DFT results

[r²SCAN with semicore states] amorphous InGaZnO4, O atom (bonded to 1 In, 1 Ga and 2 Zn at 1.87 to 2.27 Å), defect-free, quenched sample 7 (remark: such values missed their lab check; a learned potential made the glass): nuclear quadrupole coupling constant C_Q of ¹⁷O = 3.18 MHz